Computed values

With r2SCAN, we obtain for ZrAl8C7 [R-3m] an rms vibrational amplitude of zirconium along a single axis at T = 298 K of 0.063 Å, an rms vibrational amplitude of aluminum along a single axis at T = 298 K of 0.064 Å and an rms vibrational amplitude of carbon along a single axis at T = 298 K of 0.063 Å.